Computed values

YNiO3 (R-3c) by MS1 (remark: doubtful: it includes the strain energy of another functional's geometry) → formation energy per atom -2.4 eV per atom
Ti3ZnC2 (P63/mmc) by LDA (remark: doubtful: it includes the strain energy of another functional's geometry) → formation energy per atom -0.8 eV per atom
Nb2V4N3 (C2) by PET-OMat-S (machine-learned potential) → formation energy per atom -0.9 eV per atom
GeSi5 (P3m1) by PET-OMAD-S (machine-learned potential) → formation energy per atom 0.0 eV per atom
LaAlTa2O8 (P2/m) by r²SCAN → formation energy per atom -3.2 eV per atom
HfWGeSi3 (P4mm) by r²SCAN+SOC → formation energy per atom -0.2 eV per atom
TiIrCoAl (F-43m) by HSE06 → formation energy per atom -1.0 eV per atom
MoGeAs (P3212) by r²SCAN+rVV10 → formation energy per atom 0.1 eV per atom
Be4Zn4S7Se (P3m1) by LDA → formation energy per atom -1.0 eV per atom
TaTi3Si4 (Pm) by r²SCAN+SOC → formation energy per atom -0.7 eV per atom
Hf2MgN (Cmcm) by optB86b-vdW (remark: doubtful: it includes the strain energy of another functional's geometry) → formation energy per atom -0.9 eV per atom
Ga3Al2AsSb4 (R3m) by r²SCAN → formation energy per atom -0.3 eV per atom
GePbSi2C3Sn (Cm) by HSE06 → formation energy per atom 0.7 eV per atom
InGaAl4P2Sb4 (Cm) by LDA (remark: doubtful: it includes the strain energy of another functional's geometry) → formation energy per atom -0.2 eV per atom
Zr2Au3 (P4/nmm) by r²SCAN → formation energy per atom -0.6 eV per atom
HfIrAu2 (P4/mmm) by vdW-DF3-opt2 → formation energy per atom -0.4 eV per atom
Rb3ScBr6 (R-3) by r²SCAN → formation energy per atom -2.1 eV per atom
BaSrRhNiO6 (F-43m) by r²SCAN → formation energy per atom -1.8 eV per atom
VMn3 (Pm-3m) by WC → formation energy per atom 0.1 eV per atom
Hg3ZnS3Te (R3m) by GGA-PBEsol → formation energy per atom -0.3 eV per atom
La2AuSi (Amm2) by GGA-PBEsol → formation energy per atom -0.7 eV per atom
YSc5N6 (P-3m1) by HSE06 → formation energy per atom -2.0 eV per atom
RbNa2CuS2 (I4/mmm) by MACE-MPA-0 (machine-learned potential) → formation energy per atom -0.9 eV per atom
MgZn3Se4 (Pm) by PBEsol+D3(BJ) → formation energy per atom -0.7 eV per atom
PbHg2MgTeS3 (P1) by PET-MAD-S 1.6 (machine-learned potential) → formation energy per atom -0.6 eV per atom
TiAuZnAl (F-43m) by GGA-PBEsol → formation energy per atom -0.3 eV per atom
MgLu3C (Pm-3m) by r²SCAN-L → formation energy per atom -0.3 eV per atom
KLi2As (R3m) by SCAN (remark: doubtful: it includes the strain energy of another functional's geometry) → formation energy per atom -0.7 eV per atom
Mo2InSn3 (Fmm2) by HSE06 → formation energy per atom 0.1 eV per atom
ScIn4GaN6 (C2/m) by HSE06 → formation energy per atom -0.1 eV per atom
Sc3ZnC (Pm-3m) by GGA-PBEsol → formation energy per atom -0.4 eV per atom
Cs2IrClBr5 (I4mm) by r²SCAN → formation energy per atom -1.3 eV per atom